{"compound": "Ac5RuS4", "space_group": "P6_3/mmc, no. 194", "method": "r2SCAN meta-GGA", "formation energy [eV/atom]": -1.8}